Computed values

α-cristobalite SiO2(101) slab with 4.9 single Si–OH groups per square nanometer of surface, reaction B-O-H* + TiCl4 → B-O-TiCl3* + HCl (next cycle's ligand exchange; following O-H* + BCl3 → O-BCl2* + HCl and then O-BCl2* + H2O → O-BCl(OH)* + HCl and then O-BCl(OH)* + H2O → O-B(OH)2* + HCl; the grafted B is bonded to one O of the surface), cell area 1.63 nm² by RPBE//r²SCAN+rVV10 (remark: r2SCAN+rVV10 missed its lab check on barriers) → E_act (adsorbed reactants → TS) 0.84 eV, TS energy relative to isolated reactants 1.37 eV, reverse barrier from the adsorbed products 0.39 eV, overall activation energy (maximum energy increase from any state to any later state, including desorption) 1.37 eV
amorphous InGaZnO_x (In/Ga/Zn molar ratio 1/2/1), O atom (bonded to 1 In and 2 Ga; 3.49 Å from the defect) at an O vacancy (charge 0; the missing O was bonded to 1 In, 1 Ga and 1 Zn; nearest metals Ga at 1.7 Å, Zn at 1.7 Å, In at 2.9 Å, Ga at 3.1 Å and Ga at 3.2 Å) by HSE06 on r²SCAN geometries (remark: such values missed their lab check; a learned potential made the glass; includes a lasting rearrangement of the glass; the sign means little, as η is near 1) → C_Q (e²qQ/h) of ¹⁷O -4.13 MHz
H-elimination step cyclo[CCCH2CHCCHCHCH]* → cyclo[CCCHCHCCHCHCH]* + H* on an Rh(100) slab by RPBE//rev-vdW-DF2 (remark: not checked against measurements) → ΔE of reaction with adsorbates at infinite separation 0.18 eV
monoclinic ZrO2, defect pair of fluorine at the oxygen position and gallium at the zirconium position (F(O)–Ga(Zr)), charge +1, spin 1/2, on the O site with 3 Zr at a mean 2.09 Å, about C1 symmetry, nucleus: Zr with 7 O at 2.03 to 2.30 Å, 2.3 Å from the atom with the most spin by hybrid DFT (HSE06) (remark: a lower, rearranged state exists; the isotropic part is numerically unsure by about 3 MHz; the isotropic part lacks core polarization) → ⁹¹Zr hyperfine interaction tensor eigenvalue closest to zero 7.52 MHz, intermediate-magnitude principal value of the ⁹¹Zr hyperfine tensor 8.15 MHz, A(⁹¹Zr) principal value (largest in magnitude) 9.40 MHz
Ti diffusion along the symmetric tilt grain boundary of hcp Ru with boundary plane (11-24) and tilt axis [1-100] by DFT (r2SCAN) (remark: this method missed its lab check) → energy of substitutional Ti relative to the lowest-energy Ti configuration there 0.00 eV, relative energy of the substitutional Ti–vacancy pair on Ru sites, referenced to the most stable Ti state there 0.71 eV, Ti interstitial(cy) energy relative to the Ti ground-state configuration there 1.13 eV
monoclinic HfO2 (space group P2_1/c, no. 14), defect pair of niobium at the hafnium position and sulfur at the oxygen position (Nb(Hf)–S(O)), charge -1, spin 1, on the O site with 3 Hf at a mean 2.08 Å, about C1 symmetry, nucleus: O with 2 Hf at 2.02 to 2.05 Å and 1 Nb at 2.16 Å, 2.16 Å from the atom with the most spin by r²SCAN on HSE06 geometries (remark: in a test radical the isotropic part was over 25% off the all-electron value) → ¹⁷O Fermi contact term -1.12 MHz, ¹⁷O anisotropic hfi parameter (A∥ − a)/2 -1.40 MHz
4H-SiC(000-1) surface terminated by one F on every topmost C atom, etch step F(g) → F (on its neighbour Si), with the surface's C-Si parted (the first reaction of F• near the C-Si back bond of (*Si)3CF), 0.98 nm² supercell by rev-vdW-DF2//r²SCAN+rVV10 (remark: not checked against measurements; on the hexagonally stacked one of this polytype's two terraces) → adsorption energy of the unreacted molecule (negative = exothermic) -0.26 eV, energy of reaction, separated reactants to product -2.50 eV
α-Al2O3 (space group R-3c, no. 167), defect pair of germanium at the aluminum position and silicon at the aluminum position (Ge(Al)–Si(Al)), charge -2, C3 symmetry, local vibrational mode: the 2nd highest of 2 by DFT (r2SCAN) (remark: its lab check passed, but had no case like this; may lie within the host's longitudinal optical band) → change in harmonic wavenumber when the defect's silicon-28 atom is replaced by silicon-30 -3.3 cm-1
Ta(CH3)3Cl2 adsorbed on Al-terminated Al3Ta(110) precovered with 7.2 Cl per nm², 1.4 nm² cell by rev-vdW-DF2 (remark: the surface itself rearranges; the layer rearranges into a lower form than its reference; the layer has a lower arrangement that the search missed; may include a further rebuilding of the surface) → d(Cl_ads–Al_surf), shortest 2.54 Å, longest Ta-C bond length in the adsorbate 2.14 Å, longest Ta-Cl bond length in the adsorbate 2.44 Å
uncoated hexagonal La2O3 (0001), ordered monolayer of the thiol C8H18S (R-SH → RS* + H*, R = octyl, H* on a surface anion), 2.99 molecules/nm², 2 per cell by rev-vdW-DF2 (remark: not checked against measurements; includes a rearrangement of the surface) → grafting energy per molecule from the vapour onto the ungrafted surface (favourable when negative) -1.60 eV, energy change per unit area on reaction of the gas with the uncoated surface (negative if energy is released) -4.8 eV/nm²
bare In0.5Ga0.5As(110) surface, surface As atom (bonded to Ga and As, and to Cl of the adsorbate; 0.1 Å above the adsorbate-free surface's top heavy atom) beside reacted ClF3 (split into Cl (on As and In), F (on Ga), F (on In) and F (on Ga and In)), 0.69 nm⁻² coverage by r²SCAN on r²SCAN+rVV10 geometries (remark: the alloy is an ordered stand-in; other products may be lower; less sure, as electrons probably drifted into a level that the hole pulls down) → net Bader charge of the core-ionized arsenic atom, core-hole charge included 0.01 e
freestanding (001)-oriented Hf0.5Zr0.5O2 thin film 6 cation layers thick, cut from the ferroelectric orthorhombic Pca2_1 phase, HCl coverage of 1 per 26 Å² on each side, polar axis along [001], Hf and Zr on alternating planes, faces identified by the as-cut polarization by r²SCAN+rVV10 (remark: not checked against measurements; the film left that phase as it relaxed, and what it became depends on the search) → cation interlayer distance d_1,2, counted from the positive polar face 2.609 Å, cation interlayer distance d_3,4, counted from the positive polar face 2.590 Å, cation interlayer distance d_5,6, counted from the positive polar face 2.547 Å
gaseous C6H5Br, name: bromobenzene by G0W0@ωB97X-D3(BJ)//ωB97X-D3(BJ) (remark: not checked against measurements) → binding energy of the occupied level numbered 14 from the HOMO, degenerate sets counted once 20.2 eV, binding energy of the occupied level numbered 15 from the HOMO, degenerate sets counted once 23.0 eV, binding energy of the occupied level numbered 16 from the HOMO, degenerate sets counted once 24.0 eV, binding energy of the occupied level numbered 17 from the HOMO, degenerate sets counted once 25.2 eV, binding energy of the occupied level numbered 18 from the HOMO, degenerate sets counted once 27.1 eV
Os (space group P63/mmc), Pd migration by the vacancy mechanism, on Os's site, paired with a vacancy of Os by RPBE on r²SCAN geometries (remark: not checked against measurements) → migration energy in the (001) plane 2.97 eV, upper bound on the 3D migration barrier 3.14 eV, highest saddle-point energy for solute jumps, relative to the most stable solute–vacancy pair 2.01 eV, vacancy–solute binding energy, positive for attraction 0.37 eV
silicon vacancy (V_Si) in the vicinity of the Si(001)-HfO2 interface, 1.6 Å into the Si from interface 2, the lower (001) face of Si against HfO2, at a site bonded to 4 Si, Fermi level at the VBM of Si, against Si by DFT (r2SCAN) (remark: one site in one model; includes a wider rearrangement of the stack; a charge may be bound only by the small cell; not checked against measurements) → formation energy (q = -1) 2.99 eV
MgCl2(10-14), reaction Mg* + 2 Cl* + 2 Hdmae(g) → Mg vacancy + Mg(dmae)2(g) + 2 HCl(g) (dmae = 2-dimethylaminoethoxide) at a top Mg atom (originally bonded to 5 Cl), 1.56 nm² cell by HSE06-D3(BJ)//r²SCAN+rVV10 (remark: r2SCAN+rVV10 missed its lab check on which materials etch) → net reaction energy per atom removed 3.83 eV